First-principles data

PBEsol+DMFT gives CrNi6P [P4/mmm] a max. long-lived d moment (PM state) of 2.979 μ_B and a maximum equal-time d-shell moment of 3.373 μ_B. PBEsol+DMFT gives Ca2CrP3 [P-1] (-2% biaxial strain in the (001) plane) a max. long-lived d moment (PM state) of 0.495 μ_B, a maximum equal-time d-shell moment of 2.012 μ_B and a quasiparticle mass renormalisation of 1.355. PBEsol+DMFT predicts that Mn2Rh3Sb [P-3m1] (+3% biaxial strain parallel to (0001)) has a max. long-lived d moment (PM state) of 4.014 μ_B and a maximum equal-time d-shell moment of 4.103 μ_B. PBEsol+DMFT predicts that WNb3S4Se2Te2 [P3m1] has a max. long-lived d moment (PM state) of 0.306 μ_B, a maximum equal-time d-shell moment of 1.736 μ_B and a quasiparticle mass renormalisation of 1.153. PBEsol+DMFT predicts that Nb6NiGa [Pm-3] has a max. long-lived d moment (PM state) of 0.164 μ_B, a maximum equal-time d-shell moment of 1.743 μ_B and a quasiparticle mass renormalisation of 1.192. PBEsol+DMFT predicts that CoNi5 [Cmmm] (fixed CoPd5 cell) has a max. long-lived d moment (PM state) of 1.813 μ_B and a maximum equal-time d-shell moment of 1.961 μ_B. PBEsol+DMFT gives ordered W0.5Mo0.5IrCo2 [Amm2] (+0.5% biaxial strain parallel to (001)) a max. long-lived d moment (PM state) of 0.319 μ_B, a maximum equal-time d-shell moment of 1.766 μ_B and a quasiparticle mass renormalisation of 1.475. PBEsol+DMFT gives MnGaGe [P4/nmm] (+3.6% biaxial strain parallel to (001)) a max. long-lived d moment (PM state) of 1.887 μ_B and a maximum equal-time d-shell moment of 2.579 μ_B.